Computed values

At the transition-state theory on HSE06-D3(BJ)//r2SCAN+rVV10 with a CCSD(T) cluster correction level, the etch step (*O)3Si(CH3) + HCl(g) → (*O)3SiCl + CH4(g) (HCl replacing CH3) on α-cristobalite SiO2(101) with 4.9 Si-CH3 per nm² (1.63 nm² surface cell) (remark: r2SCAN+rVV10 missed its lab check on barriers) shows a log10 of the rate of crossing the barrier in s⁻¹ (from the gas at 1 Torr, per free site, 25 °C) of -31.0, a log10 of the rate of crossing the barrier in s⁻¹ (from the gas at 1 Torr, per free site, 250 °C) of -16.5, a log10 of the rate of crossing the barrier in s⁻¹ (from the gas at 1 Torr, per free site, 600 °C) of -8.8, a log10 of the rate constant of crossing the barrier in s⁻¹ (from the adsorbed state, 25 °C) of -25.7, a log10 of the rate constant of crossing the barrier in s⁻¹ (from the adsorbed state, 250 °C) of -9.5 and a log10 of the rate constant of crossing the barrier in s⁻¹ (from the adsorbed state, 600 °C) of -0.9.
At the transition-state theory on ωB97M-V//r2SCAN+rVV10 level, the etch step (*N)SiF3 + CHF3(g) → *N(CHF2) + SiF4(g) (CHF3 breaking the last Si-N back bond; once the site has reacted with 2 HF) on (0001) surface of β-Si3N4 covered with 6.0 F/nm² and 6.0 NH/nm² (1.50 nm² surface cell) (remark: r2SCAN+rVV10 missed its lab check on barriers; a lower path may exist) shows a log10 of the rate of crossing the barrier in s⁻¹ (from the gas at 1 Torr, per free site, 25 °C) of -53.3, a log10 of the rate of crossing the barrier in s⁻¹ (from the gas at 1 Torr, per free site, 250 °C) of -30.1, a log10 of the rate of crossing the barrier in s⁻¹ (from the gas at 1 Torr, per free site, 600 °C) of -17.6, a log10 of the rate constant of crossing the barrier in s⁻¹ (from the adsorbed state, 25 °C) of -48.2, a log10 of the rate constant of crossing the barrier in s⁻¹ (from the adsorbed state, 250 °C) of -22.9 and a log10 of the rate constant of crossing the barrier in s⁻¹ (from the adsorbed state, 600 °C) of -9.3.
At the transition-state theory on RPBE//r2SCAN+rVV10 level, the reaction SiHCl(g) + H* → SiH2Cl* (insertion in a surface bond) at a surface C atom on 4H-SiC(000-1):H (0.98 nm² surface cell) (remark: not checked against measurements) shows a log10 of the rate of crossing the barrier in s⁻¹ (from the gas at 1 Torr, per free site, 1100 °C) of -2.7, a log10 of the rate of crossing the barrier in s⁻¹ (from the gas at 1 Torr, per free site, 1350 °C) of -1.8 and a log10 of the rate of crossing the barrier in s⁻¹ (from the gas at 1 Torr, per free site, 1600 °C) of -1.2.
According to transition-state theory on rev-vdW-DF2//r2SCAN+rVV10, the etch step (*Si)Si(OH)3 + H2O(g) → *SiH + Si(OH)4(g) (H2O breaking the last Si-Si back bond) on (111) surface of silicon with one H atop every top-layer Si atom (1.15 nm² surface cell) (remark: r2SCAN+rVV10 missed its lab check on barriers; the reference surface relaxed to a lower form) has a log10 of the rate of crossing the barrier in s⁻¹ (from the gas at 1 Torr, per free site, 25 °C) of -15.0, a log10 of the rate of crossing the barrier in s⁻¹ (from the gas at 1 Torr, per free site, 250 °C) of -7.8, a log10 of the rate of crossing the barrier in s⁻¹ (from the gas at 1 Torr, per free site, 600 °C) of -3.8, a log10 of the rate constant of crossing the barrier in s⁻¹ (from the adsorbed state, 25 °C) of -11.0, a log10 of the rate constant of crossing the barrier in s⁻¹ (from the adsorbed state, 250 °C) of -1.1 and a log10 of the rate constant of crossing the barrier in s⁻¹ (from the adsorbed state, 600 °C) of 4.2.
According to transition-state theory on HSE06-D3(BJ)//r2SCAN+rVV10, the etch step (*Ge)(*Si)SiCl2 + HCl(g) → (*Si)SiCl3 + *GeH (HCl breaking the Si-Ge back bond; once the site has reacted with 1 Cl2) on Si0.5Ge0.5(100)-(2×1), with one Cl on each dimer atom (1.22 nm² cell) (remark: r2SCAN+rVV10 missed its lab check on barriers; a lower path may exist; includes the strain of a crowded layer; one random arrangement of the alloy) has a log10 of the rate of crossing the barrier in s⁻¹ (from the gas at 1 Torr, per free site, 25 °C) of -24.8, a log10 of the rate of crossing the barrier in s⁻¹ (from the gas at 1 Torr, per free site, 250 °C) of -13.2, a log10 of the rate of crossing the barrier in s⁻¹ (from the gas at 1 Torr, per free site, 600 °C) of -6.9, a log10 of the rate constant of crossing the barrier in s⁻¹ (from the adsorbed state, 25 °C) of -18.6 and a log10 of the rate constant of crossing the barrier in s⁻¹ (from the adsorbed state, 250 °C) of -6.0.
At the transition-state theory on r2SCAN+rVV10 level, the etch step (*Ge)SiHF2 + H2O(g) → *GeH + SiHF2(OH)(g) (H2O breaking the last Si-Ge back bond) on Ge(111):H (1 H per top Ge) (1.25 nm² surface cell) (remark: this method missed its lab check on barriers) shows a log10 of the rate of crossing the barrier in s⁻¹ (from the gas at 1 Torr, per free site, 25 °C) of -12.5, a log10 of the rate of crossing the barrier in s⁻¹ (from the gas at 1 Torr, per free site, 250 °C) of -6.5, a log10 of the rate of crossing the barrier in s⁻¹ (from the gas at 1 Torr, per free site, 600 °C) of -3.2, a log10 of the rate constant of crossing the barrier in s⁻¹ (from the adsorbed state, 25 °C) of -6.0 and a log10 of the rate constant of crossing the barrier in s⁻¹ (from the adsorbed state, 250 °C) of 1.6.
At the transition-state theory on RPBE//r2SCAN+rVV10 level, the ligand transfer F* + AlCl(CH3)2 → Cl* + AlF(CH3)2, which hands Cl to a top Zr atom (originally bonded to 6 F; already with 1 Cl in place of as many F) on beta-ZrF4 (100) (1.54 nm² surface cell) (remark: r2SCAN+rVV10 missed its lab check on barriers; a higher saddle may lie on the way; a lower path may exist; the products lie above the transition state) shows a log10 of the rate of crossing the barrier in s⁻¹ (from the gas at 1 Torr, per free site, 350 °C) of -5.1, a log10 of the rate constant of crossing the barrier in s⁻¹ (from the adsorbed state, 150 °C) of 3.8, a log10 of the rate constant of crossing the barrier in s⁻¹ (from the adsorbed state, 250 °C) of 5.4 and a log10 of the rate constant of crossing the barrier in s⁻¹ (from the adsorbed state, 350 °C) of 6.5.
According to transition-state theory on ωB97M-V//r2SCAN+rVV10, the ligand transfer F* + Zn(C2H5)2 → C2H5* + ZnF(C2H5), which hands C2H5 to a top Hf atom (originally bonded to 5 F and 3 O) on fluorinated m-HfO2(-111) with 18.3 F/nm² (1.31 nm² surface cell) (remark: r2SCAN+rVV10 missed its lab check on barriers; a higher saddle may lie on the way; the products lie above the transition state; the starting site has a lower form; the surface is metastable, as it has a lower form) has a log10 of the rate of crossing the barrier in s⁻¹ (from the gas at 1 Torr, per free site, 150 °C) of 3.4, a log10 of the rate of crossing the barrier in s⁻¹ (from the gas at 1 Torr, per free site, 250 °C) of 2.9, a log10 of the rate of crossing the barrier in s⁻¹ (from the gas at 1 Torr, per free site, 350 °C) of 2.5, a log10 of the rate constant of crossing the barrier in s⁻¹ (from the adsorbed state, 150 °C) of 9.0, a log10 of the rate constant of crossing the barrier in s⁻¹ (from the adsorbed state, 250 °C) of 9.6 and a log10 of the rate constant of crossing the barrier in s⁻¹ (from the adsorbed state, 350 °C) of 10.1.